Calculated properties

With r²SCAN+rVV10, we obtain for the etch step (*Si)2(*SiF)SiF + H2O(g) + H2O(g) → (*Si)2(*SiF)Si(OH) + HF(g) + H2O(g) (H2O replacing F, with a second H2O as the proton's relay) on fluorine-passivated Si(100)-2×1 surface with one fluorine atom on each dimer atom (1.18 nm² cell) a length of the new silicon–oxygen bond in the reaction product of 1.65 Å.
With PBE0-D3(BJ)//ωB97X-D3(BJ), we obtain for the gas-phase ion-pair formation e⁻ + InH3(NHMe2) → InH2(NHMe2)⁺ + H⁻ + e⁻ (remark: not checked against measurements) a thermochemical onset at 0 K of 7.92 eV.
With rev-vdW-DF2 on r²SCAN+rVV10 geometries, we obtain for one He atom in amorphous organosilicate dielectric (SiCOH) with a CH₂ bridge fraction of 0.25 (model composition Si₃₂C₁₆O₄₈H₃₂) (at one cell's bottleneck, in a ring of 7 Si, 1 C and 6 O atoms, centred 2.03 Å from the nearest atom of the undisturbed glass, closest contact He to O 2.25 Å) (remark: not checked against measurements; the glass is a bond-switching model) a permeation activation energy EP (maximum along the most favorable pathway through the glass, measured from the free gas) of 0.43 eV and an energy barrier for diffusion along the easiest path through the glass (highest point minus lowest-energy site) of 0.48 eV.
Calculations on vacancy-mediated migration of Li in Al₃Sc [Pm3̄m] (on Al's site, paired with a vacancy of Al) with r2SCAN yield a Bader charge on Li at the saddle point of 0.83 e, a magnetic moment of Li at the transition state of 0.0 μ_B, a relaxation volume at the saddle point of 5.3 Å^3, a shortest Li-Al interatomic distance at the saddle point of 2.81 Å and a shortest Li-Sc interatomic distance at the saddle point of 2.93 Å.
With LDA, we obtain for a (111) superlattice of perovskite SrTiO3 and CaTiO3 (2 and 2 cation planes in turn, stress-free, space group P-1, pseudocubic axes a ≤ b ≤ c) (remark: not checked against measurements) an a of 3.805 Å, a lattice constant b of 3.816 Å, a lattice parameter c of 3.817 Å, a formula-unit volume of 55.43 Å^3, a mean metal–anion–metal bridging angle between octahedra of 160.2 deg and a greatest deviation of any interaxial angle from 90° of 0.3 deg.
Calculations on barium-doped ZrO₂ in the polar Pca2_1 phase, Ba on 3.12% of cation sites with compensating V_O on 1.56% of O sites ((111) film at +3% biaxial strain, one quasi-random Zr31BaO63 cell, single domain, axis 1 the long one and 3 along the polarization as counted from fluorite) with r2SCAN (remark: not checked against measurements) yield an e33 piezoelectric coefficient of -2.38 C m⁻², an e31 piezoelectric coefficient of -4.64 C m⁻², an e32 piezoelectric coefficient of -3.23 C m⁻², an e15 piezoelectric coefficient of -0.58 C m⁻² and an e24 piezoelectric coefficient of 0.53 C m⁻².
Calculations on SiMe3Cl adsorbed on fluorinated bixbyite Y2O3(111), with 3.1 bridging F per nm² (coverage 0.52 per nm², intact) with rev-vdW-DF2//r²SCAN+rVV10 (remark: not checked against measurements; at best metastable, as a reacted form is lower in r2SCAN+rVV10) yield an adsorbate binding energy Eb (more negative = stronger binding) of -0.82 eV.
With r²SCAN-D4//ωB97X-D3(BJ), we obtain for gaseous PbF2 (name: lead difluoride) (remark: not checked against measurements) an IE_v of 11.36 eV, an adiabatic ionization energy of 11.20 eV, a vertical EA of 1.16 eV, an electron affinity E(optimized neutral) − E(optimized anion) of 1.32 eV and a vertical detachment energy of the anion of 1.46 eV.
Calculations on MoI₃* dissociation to MoI₂* + I* at the (321) surface of molybdenum with RPBE//rev-vdW-DF2 (remark: a bond is so stretched that an adsorbate may be little more than its pieces) yield an activation barrier relative to the adsorbed reactant of 0.03 eV.
Calculations on gaseous Ru(PF3)3 with PBE0-D3(BJ) (remark: a ground state's spin is unsure) yield an electric dipole moment of 2.14 D, an energy of the highest-lying occupied molecular orbital of -6.96 eV, a calculated HOMO–LUMO gap of 3.70 eV, a ZPE correction to the electronic energy of 84.7 kJ mol⁻¹, a standard-state entropy at 298 K of 530 J/(mol K) and a harmonic vibrational frequency of the most intense IR band of 848 cm^-1.
With r²SCAN-D4//ωB97X-D3(BJ), we obtain for the gas-phase dissociative ionization e⁻ + Ge(OMe)2 → Ge(OMe) + OCH3⁺ (rearranged) + 2 e⁻ (remark: not checked against measurements) a thermochemical onset at 0 K of 11.22 eV.
Calculations on an ordered monolayer of the alkyne C20H38 (R-C≡CH → RCC* + ½ H2, R = octadecyl) on clean Cu(100) single-crystal surface with rev-vdW-DF2 (remark: this kind of calculation missed its lab check) yield a most stable coverage by energy per molecule (among 3.94, 4.51 and 5.26) of 3.94 molecules/nm².
With r²SCAN+rVV10, we obtain for the 4H polytype of TbScO₃ (stress-free, space group P31c) (remark: not checked against measurements; the 4H hexagonal cell's phonons weren't tested) a shortest cell length of 5.541 Å, an intermediate unit-cell dimension of 5.541 Å, a maximum cell edge length, max(a, b, c) of 9.986 Å, a formula-unit volume of 66.37 Å^3 and a maximum displacement from an ideal lattice site of 1.13 Å.
Calculations on the third intermediate in the aqueous cleavage of the Ge-O bond of Ge(OH)F2-OGe(OH)3 (a cluster model of GeO2) by water (3 further explicit waters, in pure water, associative path; at this point: adduct) with B3LYP-D4/C-PCM yield a distance between the central Ge and the leaving O of 1.866 Å.
With r²SCAN-D4/SMD//B3LYP-D4, we obtain for the aqueous cleavage of the Si-H bond of SiH3-H by OH⁻ (3 further explicit waters, etchant at 1 mol/L, associative path) (remark: this method missed its lab check) a Gibbs free energy of the product complex relative to the separated reactants at 25 °C of -71.8 kJ mol⁻¹.
With RPBE//rev-vdW-DF2, we obtain for the reaction Ru(Me-amd)2* → Ru(CH3NC(CH3)NCH2)(Me-amd)* + H* on Ru/Si-terminated CsCl-type RuSi(110) (Me-amd: N,N'-dimethylacetamidinate) (remark: the barrier may be far too high, as the path may not begin at the reactant's lowest pose) an activation barrier relative to the adsorbed reactant of 1.27 eV.